compound	space group	system	experiment	functional	result
SnSi7C2	Cm, monoclinic	-	-	r2SCAN	shortest Si–neighbor distance in the first coordination shell 1.908 Å; distance from silicon to the furthest atom in its first coordination sphere 2.540 Å
monoclinic niobium ditelluride	-	-	-	HLE17	N(E) within ~0.2 eV of EF 0.475 states/eV per atom
beryllium oxide (BeO)	P42/mnm, tetragonal	+0.5% biaxial strain in the (001) plane	unstrained BeO (P63mc): electronic permittivity = 3 (optical dielectric constant); unstrained BeO (bromellite, P63mc): refractive index = 1.728 (single crystal, birefringent), size of the birefringence = 0.015 (at 589 nm)	PBEsol	softest optical mode frequency at q = 0 (negative if unstable) 183.9 cm^-1; direction-averaged optical dielectric constant 3.045; polarization-averaged long-wavelength refractive index 1.745; double refraction (ne − no) -0.018
BaSc2HfO6	P4/mmm, tetragonal	-	-	MACE-MPA-0+D3(BJ) (machine-learned potential)	softest optical mode frequency at q = 0 (negative if unstable) -251.6 cm^-1